First-principles data

Crystal, Symmetry, Theory, Result
EuAu₅Ga, "I4̄m2, #119", DFT (r2SCAN), magnetisation 0.59 T; spin polarisation at Fermi level 25 %
Li2CdIrF8, Cmmm, DFT (r2SCAN), magnetisation 0.080 T
NiPtF2, R-3m, r²SCAN+U+rVV10, magnetisation 0.51 T; spin polarisation at Fermi level -62 %
Ba₂GaGe, "Amm2, #38", DFT (r2SCAN), magnetisation 0.053 T; spin polarisation at Fermi level -20 %
Fe3Ni, Cmmm, DFT (r2SCAN), magnetisation 2.24 T; spin polarisation at Fermi level -63 %
CaIrCu, "Imma, #74", DFT (r2SCAN), magnetisation 0.070 T; spin polarisation at Fermi level 13 %
Ba₂CuAuO₄, "P4/mmm, #123", DFT (r2SCAN), magnetisation 0.056 T; spin polarisation at Fermi level -68 %
LiPuOSe, P4/nmm, DFT (r2SCAN), magnetisation 0.82 T
marcasite-type CoTe₂, -, DFT (r2SCAN), magnetisation 0.17 T; spin polarisation at Fermi level 100 %
CoNi₈Cu₂, "C2/m, #12", DFT (r2SCAN), magnetisation 0.72 T; spin polarisation at Fermi level -67 %
KPu₂Br₈, "P1̄, #2", r²SCAN+rVV10, magnetisation 0.27 T; spin polarisation at Fermi level 100 %
CuAl₂O₄, "Cm, #8", DFT (r2SCAN), magnetisation 0.18 T; spin polarisation at Fermi level -100 %
Ca₂Ni₁₆Ga, "R3m, #160", DFT (r2SCAN), magnetisation 0.40 T; spin polarisation at Fermi level -67 %
Cs₂NaMoF₆, "Fm3̄m, #225", r²SCAN+U, magnetisation 0.20 T
Ba₄Ta₃VO₁₂, "Im3̄m, #229", r²SCAN+U, magnetisation 0.085 T; spin polarisation at Fermi level -100 %
Ni₃RhCu₂, "C2/c, #15", DFT (r2SCAN), magnetisation 0.40 T; spin polarisation at Fermi level -62 %
AuSc₆O₁₂, "R3̄, #148", DFT (r2SCAN), magnetisation 0.054 T; spin polarisation at Fermi level -99 %
K4BiNp3S8, R-3m, r²SCAN+rVV10, magnetisation 0.32 T
CeHO, "P4/nmm, #129", DFT (r2SCAN), magnetisation 0.26 T; spin polarisation at Fermi level 99 %
Eu2OsH6, Fm-3m, DFT (r2SCAN), magnetisation 1.55 T
Ba₃MgZn₃, "Cmcm, #63", DFT (r2SCAN), magnetisation 0.018 T; spin polarisation at Fermi level 2 %
CrSi4O10, P-1, r²SCAN+U, magnetisation 0.10 T
BaRhPtSn₂, "P4/nmm, #129", DFT (r2SCAN), magnetisation 0.011 T; spin polarisation at Fermi level 15 %
CaTiF₅, "P2₁/c, #14", r²SCAN+U, magnetisation 0.11 T